[optB88-vdW] W2Mo2Ru3Pt (space group Cmm2): DOS near EF (about ±0.2 eV) = 0.964 states/eV per atom
[LDA] SrZn2AlSi (space group I4mm): DOS near EF (about ±0.2 eV) = 0.237 states/eV per atom
[LDA] rhombohedral silver indium ditelluride (space group R3̄m), constrained to the AgBiTe₂ lattice (remark: doubtful): DOS near EF (about ±0.2 eV) = 0.572 states/eV per atom
[r²SCAN] tetragonal Co₂NbSi₂ (space group I4/mmm): DOS near EF (about ±0.2 eV) = 0.440 states/eV per atom, Drude plasma energy ħω_p averaged over directions = 4.368 eV, intraband plasma frequency ωp (E ∥ ab) = 3.636 eV, unscreened plasma frequency along c = 5.550 eV, ⟨ρλ⟩ (orientational average) = 12.33 10⁻¹⁶ Ω m², basal-plane ρλ = 16.84 10⁻¹⁶ Ω m²